Computed values

| Compound | Method | Remark | Result |
|---|---|---|---|
| film of full-Heusler Co$_2$FeGa (111) on rhombohedral Ge$_4$As$_2$Te$_7$ (0001) | r2SCAN+rVV10 | - | shortest distance across 2.56 Å; interface dipole -0.0164 eV |
| Mo0.5W0.5Te2 on MoS2 | HSE06 with r2SCAN's spin-orbit shift | - | calculated lower sheet's gap 2.07 eV; calculated upper sheet's gap 1.29 eV |
| film of cubic YZn (110) on orthorhombic PtO$_2$ (010) | r2SCAN+rVV10 | this method failed a lab check: work of separation | work of separation 7.68 J/m² |
| film of tetragonal TiAl$_3$ (101) on orthorhombic SrSi$_6$N$_8$ (100), lattice match 2 | r2SCAN+rVV10 | this method failed a lab check: work of separation | work of separation 3.00 J/m² |